Simulation summary

formula	space group	system	method	remark	result
tetragonal rutile SnO2	-	point defect Bi_{Sn}	r2SCAN	this charge state isn't settled	shortest Bi–O bond length, q = -1 2.22 Å; off-centre displacement of the Bi atom at charge -1 0.00 Å
hexagonal La2O3	-	point defect Bi_{La}	DD-RSH-CAM	this charge state isn't settled	shortest Bi–O bond length, q = +2 2.10 Å; off-centre displacement of the Bi atom at charge +2 0.24 Å; shortest Bi–O bond length, q = 0 2.13 Å; off-centre displacement of the Bi atom at charge 0 0.16 Å; shortest Bi–O bond length, q = -3 2.21 Å; off-centre displacement of the Bi atom at charge -3 0.55 Å
monoclinic HfO2	P21/c	Bi on Hf's site	r2SCAN	-	shortest Bi–O bond length, q = +1 2.09 Å; off-centre displacement of the Bi atom at charge +1 0.03 Å
wurtzite ZnO	P63mc	Bi on Zn's site	HSE06	this charge state isn't settled	shortest Bi–O bond length, q = +2 2.09 Å; off-centre displacement of the Bi atom at charge +2 0.01 Å
ordered Hf0.5Zr0.5O2	P2_1, #4	point defect Bi_{Zr}, ordered phase of the alloy	r2SCAN	-	shortest Bi–O bond length, q = +1 2.08 Å; off-centre displacement of the Bi atom at charge +1 0.05 Å
polar orthorhombic ZrO2	-	point defect Bi_{Zr}	HSE06	-	shortest Bi–O bond length, q = +1 2.04 Å; off-centre displacement of the Bi atom at charge +1 0.05 Å; shortest Bi–O bond length, q = -1 2.19 Å; off-centre displacement of the Bi atom at charge -1 0.09 Å
low quartz (SiO2)	-	point defect Bi_{Si}	HSE06	-	shortest Bi–O bond length, q = -3 2.14 Å; off-centre displacement of the Bi atom at charge -3 0.86 Å